Simulation summary

Ta substituting for Al at the Σ11 (113)[1-10] symmetric tilt grain boundary in L12 Al3Sc, one solute atom per 1.11 nm²
functional: r2SCAN meta-GGA
remark: not checked against measurements
E_seg,min (from a substitutional site in bulk Al3Sc, negative if bound): -0.35 eV